Computed values

Cs₂PtIClBr₂ (space group #6)
functional: r2SCAN+rVV10
average volume per atom: 40 Å3/atom

Rb2NbSeCl5 (space group I4mm)
functional: GGA-PBEsol
photon energy at which the absorption coefficient reaches 10 μm⁻¹: 2.117 eV
optical reflectance for 589 nm light: 24.07 %
refractive index at a wavelength of 589 nm: 2.845
absorption index k at 589 nm: 0.452
refractive index at a wavelength of 193 nm: 1.805
absorption index k at 193 nm: 0.602

Cs₃NiO₂ (space group #136)
functional: rSCAN
net magnetization: 0.2 Bohr magnetons per atom

Ba₂Li₆In (space group #164)
functional: r²SCAN
average volume per atom: 29 Å3/atom

Y₂ZnAl (space group #123)
functional: GGA-PBEsol
elastic stiffness c13: 54.89 GPa
elastic stiffness c33: 97.78 GPa
elastic stiffness c44: 63.38 GPa
Poisson's ratio (Voigt–Reuss–Hill average): 0.248
longitudinal wave velocity of the polycrystalline aggregate: 4.933 km/s
transverse wave speed c_T in a polycrystalline solid: 2.857 km/s

NaCaLuH₆ (space group #174), +0.8% (11-20) biaxial strain
functional: PET-OMat-S+D3(BJ) (machine-learned potential)
strain energy: 0.464 meV per atom
average in-plane normal stress (+ tensile, − compressive): 0.925 GPa

Ir₂Co₈NiRu (space group #5)
functional: PET-OMat-S (machine-learned potential)
formation enthalpy: 0.1 eV atom⁻¹

Li₃NbS₂Se₂ (space group #35), +0.8% (100) biaxial strain
functional: HSE06
remark: doubtful
direction-averaged hole mass m_h (harmonic mean): 1.780 m_0

Mo2CrRuN4 (space group P3m1), P3m1 order with 9% unlike pairs
functional: HSE06
remark: doubtful: it includes the strain energy of another functional's geometry
energy relative to the P-3m1 ordering with 18% unlike pairs: 143.2 meV per atom

Co8NiPt (space group P3m1)
functional: GGA-PBEsol
net magnetization: 1.4 Bohr magnetons per atom

IrCo3 (space group Pm-3m), on the lattice of IrPd3
functional: r²SCAN
mean NN distance: 2.751 Å
avg. NN distance at the Co site (12 neighbors): 2.751 Å

Mn₆CoNi (space group #187)
functional: GGA-PBEsol
net magnetization: 0.0 Bohr magnetons per atom